PBEsol predicts that a tungsten-for-titanium substitution in C49-TiSi₂ (dopant: W, 10%) has a lattice constant a of 3.504 Å, a lattice constant b of 13.33 Å, a lattice constant c of 3.565 Å, a mean distance from the doped site to its 10 nearest neighbours of 2.657 Å and a change in volume per atom of -0.277 %.
SevenNet-0+D3(BJ) (machine-learned potential) predicts that the (112̄0) surface plane of ZnCdMg₂S₄ (space group P3m1, No. 156) (d_slab = 6.0 Å) has a surface energy of 0.7 J/m2.
PBEsol gives the (112̄0) surface plane of Al₂GaP₃ (space group P3m1, No. 156) (d_slab = 5.8 Å) an ionization energy of 5.5 eV.
PBE gives a neutral Ge vacancy (site 2 of 2) in Ge5SiN8 (space group I-4) (28-atom cell, from the pure elements) a defect formation energy of 7.6 eV.
r²SCAN+rVV10 predicts that a gold-for-silver substitution (next to 12 Ag) in Al₄Ag₃ (space group I4/mmm, No. 139) (dopant: Au, 6.67%) has a density of states within about 0.4 eV of the Fermi level of 0.286 states/eV per atom.
RPBE+D3 predicts that the (112̄0) surface plane of CdSiCS (space group P3m1, No. 156) (d_slab = 10.0 Å) has an electron affinity of 3.8 eV.
PBE gives Zr substituting for Hf in Hf2AuAl3 (space group R-3m) (25% Zr) a density of states within about 0.4 eV of the Fermi level of 0.630 states/eV per atom.
HSE06+D3(BJ) predicts that a nitrogen-for-oxygen substitution in HAlO₂ (space group Pa3̄, No. 205) (1 of 16 replaced) has a calculated widest gap near the Fermi level of 3.722 eV, a calculated gap between filled and empty levels of 3.172 eV, a net spin moment of the cell of 1 μB and a largest spin moment on one atom of 0.382 μB.